Calculated properties

Calculations on RhGa3 (P4_2/mnm) with DFT (r2SCAN) yield a Δa/a0 in percent at a ΔV/V0 of 1% of 0.19 and a relative change in cell parameter c (%) for a relative volume change of 1% of 0.63.

With DFT (r2SCAN), we obtain for YScO3 (Pnma) a Δa/a0 in percent at a ΔV/V0 of 1% of 0.22, a Δb/b (%) per 1% ΔV/V of 0.47 and a relative change in cell parameter c (%) for a relative volume change of 1% of 0.31.

With DFT (r2SCAN), we obtain for NaSc(BH4)4 (Cmcm) a Δa/a0 in percent at a ΔV/V0 of 1% of 0.19, a Δb/b (%) per 1% ΔV/V of 0.35 and a relative change in cell parameter c (%) for a relative volume change of 1% of 0.46.

Calculations on L10 MnPt with DFT (r2SCAN) yield a Δa/a0 in percent at a ΔV/V0 of 1% of 0.37 and a relative change in cell parameter c (%) for a relative volume change of 1% of 0.25.

With DFT (r2SCAN), we obtain for Ti5Ge3 (P6_3/mcm) a Δa/a0 in percent at a ΔV/V0 of 1% of 0.30 and a relative change in cell parameter c (%) for a relative volume change of 1% of 0.39.

Calculations on ScGa7N8 (Cm) with DFT (r2SCAN) yield a Δa/a0 in percent at a ΔV/V0 of 1% of 0.34, a Δb/b (%) per 1% ΔV/V of 0.34 and a relative change in cell parameter c (%) for a relative volume change of 1% of 0.33.

Calculations on RuAl2 (Fddd) with DFT (r2SCAN) yield a Δa/a0 in percent at a ΔV/V0 of 1% of 0.33, a Δb/b (%) per 1% ΔV/V of 0.39 and a relative change in cell parameter c (%) for a relative volume change of 1% of 0.28.

Calculations on Ca6VO8 (I4/mmm) with r²SCAN+U yield a Δa/a0 in percent at a ΔV/V0 of 1% of 0.32 and a relative change in cell parameter c (%) for a relative volume change of 1% of 0.35.

Calculations on ZnCoF6 (R-3) with r²SCAN+U yield a Δa/a0 in percent at a ΔV/V0 of 1% of 0.50 and a relative change in cell parameter c (%) for a relative volume change of 1% of -0.01.

With DFT (r2SCAN), we obtain for Zn3BeS4 (I-42m) a Δa/a0 in percent at a ΔV/V0 of 1% of 0.33 and a relative change in cell parameter c (%) for a relative volume change of 1% of 0.33.

With DFT (r2SCAN), we obtain for Ga3AlP4 (I-42m) a Δa/a0 in percent at a ΔV/V0 of 1% of 0.34 and a relative change in cell parameter c (%) for a relative volume change of 1% of 0.33.

With r²SCAN+rVV10, we obtain for BaBi2O4 (C2/m) a Δa/a0 in percent at a ΔV/V0 of 1% of 0.30, a Δb/b (%) per 1% ΔV/V of 0.08 and a relative change in cell parameter c (%) for a relative volume change of 1% of 0.64.

With DFT (r2SCAN), we obtain for Ti7Sn3O20 (Cmmm) a Δa/a0 in percent at a ΔV/V0 of 1% of 0.41, a Δb/b (%) per 1% ΔV/V of 0.40 and a relative change in cell parameter c (%) for a relative volume change of 1% of 0.20.

With DFT (r2SCAN), we obtain for alpha-Ge3N4 a Δa/a0 in percent at a ΔV/V0 of 1% of 0.34 and a relative change in cell parameter c (%) for a relative volume change of 1% of 0.33.

Calculations on Dy5Ni2Sb (I4/mcm) with DFT (r2SCAN) yield a Δa/a0 in percent at a ΔV/V0 of 1% of 0.28 and a relative change in cell parameter c (%) for a relative volume change of 1% of 0.44.

Calculations on kröhnkite-type Na2Mn(SO4)2·2H2O with r²SCAN+U yield a Δa/a0 in percent at a ΔV/V0 of 1% of 0.27, a Δb/b (%) per 1% ΔV/V of 0.42 and a relative change in cell parameter c (%) for a relative volume change of 1% of 0.28.

With DFT (r2SCAN), we obtain for scheelite-type BaWO4 (I41/a) a Δa/a0 in percent at a ΔV/V0 of 1% of 0.28 and a relative change in cell parameter c (%) for a relative volume change of 1% of 0.44.

Calculations on SrNb4O11 (P6322) with DFT (r2SCAN) yield a Δa/a0 in percent at a ΔV/V0 of 1% of 0.39 and a relative change in cell parameter c (%) for a relative volume change of 1% of 0.22.

Calculations on Ta4CoP (P4/mcc) with DFT (r2SCAN) yield a Δa/a0 in percent at a ΔV/V0 of 1% of 0.33 and a relative change in cell parameter c (%) for a relative volume change of 1% of 0.35.

With DFT (r2SCAN), we obtain for Pt2CdZn (P4/mmm) a Δa/a0 in percent at a ΔV/V0 of 1% of 0.33 and a relative change in cell parameter c (%) for a relative volume change of 1% of 0.33.

Calculations on Ta2Pt3S8 (Pbam) with DFT (r2SCAN) yield a Δa/a0 in percent at a ΔV/V0 of 1% of 0.55, a Δb/b (%) per 1% ΔV/V of 0.34 and a relative change in cell parameter c (%) for a relative volume change of 1% of 0.11.

Calculations on Fe5O7 (Cm) with r²SCAN+U yield a Δa/a0 in percent at a ΔV/V0 of 1% of 0.30, a Δb/b (%) per 1% ΔV/V of 0.30 and a relative change in cell parameter c (%) for a relative volume change of 1% of 0.41.

Calculations on InTe2 (C2/m) with r²SCAN+rVV10 yield a Δa/a0 in percent at a ΔV/V0 of 1% of 0.27, a Δb/b (%) per 1% ΔV/V of 0.12 and a relative change in cell parameter c (%) for a relative volume change of 1% of 0.61.

With DFT (r2SCAN), we obtain for CoAl3 (Pnma) a Δa/a0 in percent at a ΔV/V0 of 1% of 0.18, a Δb/b (%) per 1% ΔV/V of 0.23 and a relative change in cell parameter c (%) for a relative volume change of 1% of 0.59.

With DFT (r2SCAN), we obtain for Na3RuH7 (P4_2/mnm) a Δa/a0 in percent at a ΔV/V0 of 1% of 0.34 and a relative change in cell parameter c (%) for a relative volume change of 1% of 0.33.

Calculations on Nb4GaC3 (P6_3/mmc) with DFT (r2SCAN) yield a Δa/a0 in percent at a ΔV/V0 of 1% of 0.30 and a relative change in cell parameter c (%) for a relative volume change of 1% of 0.39.

With DFT (r2SCAN), we obtain for ScHf5N6 (C2/m) a Δa/a0 in percent at a ΔV/V0 of 1% of 0.33, a Δb/b (%) per 1% ΔV/V of 0.34 and a relative change in cell parameter c (%) for a relative volume change of 1% of 0.33.

With r²SCAN+U, we obtain for Ba5V5O14 (C2/m) a Δa/a0 in percent at a ΔV/V0 of 1% of 0.36, a Δb/b (%) per 1% ΔV/V of 0.35 and a relative change in cell parameter c (%) for a relative volume change of 1% of 0.29.

Calculations on open-framework Si (Si24) (Cmcm) with DFT (r2SCAN) yield a Δa/a0 in percent at a ΔV/V0 of 1% of 0.35, a Δb/b (%) per 1% ΔV/V of 0.26 and a relative change in cell parameter c (%) for a relative volume change of 1% of 0.39.

With DFT (r2SCAN), we obtain for orthorhombic BaNi2P4 a Δa/a0 in percent at a ΔV/V0 of 1% of 0.37, a Δb/b (%) per 1% ΔV/V of 0.32 and a relative change in cell parameter c (%) for a relative volume change of 1% of 0.31.

Calculations on Sr2Zn(OH)6 (P2_1/c) with DFT (r2SCAN) yield a Δa/a0 in percent at a ΔV/V0 of 1% of 0.40, a Δb/b (%) per 1% ΔV/V of 0.26 and a relative change in cell parameter c (%) for a relative volume change of 1% of 0.31.

With DFT (r2SCAN), we obtain for Gd2S3-type Sc2O3 a Δa/a0 in percent at a ΔV/V0 of 1% of 0.17, a Δb/b (%) per 1% ΔV/V of 0.23 and a relative change in cell parameter c (%) for a relative volume change of 1% of 0.60.